First-principles data

When MnSr2SbSe5 (space group Cmc2_1, #36) is calculated with r2SCAN+rVV10, the states at Fermi level with spin-orbit coupling is 0.36 per eV per atom. When Hg3Au2Sc3 (space group P-62m, #189) is calculated with r2SCAN, the states at Fermi level with spin-orbit coupling is 0.66 per eV per atom. We ran r2SCAN on LaYIr4 (space group F-43m) and found that its states at Fermi level with spin-orbit coupling is 0.68 per eV per atom and its cohesive energy with spin-orbit coupling is 6.38 eV/atom. When Ta3Al2C (space group P4132) is calculated with r2SCAN, the states at Fermi level with spin-orbit coupling is 0.30 per eV per atom and the cohesive energy with spin-orbit coupling is 6.76 eV/atom.